According to r2SCAN+rVV10, CaEuPBr in R3m has a colour parameter L* of 54, an a* (CIELAB colour) of 0.00, a CIE 1976 b* coordinate of -3 and a chroma (C*ab) of 3.